Calculated properties

Crystal & Space group & Method & Hydrogenic acceptor ionization energy EA [meV] & Effective acceptor Bohr radius aA [angstrom] & Eb (hydrogenic donor) [meV] & Donor Bohr radius [angstrom] & Static relative permittivity εr screening a point charge \\
\hline
Li2SnGeS4 & Cm & r²SCAN & 74.9 & 5.6 & 33.4 & 11.6 & 18.7 \\
HfGe2O6 & P42/mnm & r²SCAN & 129.0 & 3.1 & 17.6 & 21.3 & 19.2 \\
In15GaS16 & Pm & r2SCAN+rVV10 & 32.1 & 14.7 & 23.1 & 20.4 & 15.0 \\
NbSb3O8 & P-1 & r²SCAN & 22.9 & 8.4 & 6.6 & 29.0 & 38.7 \\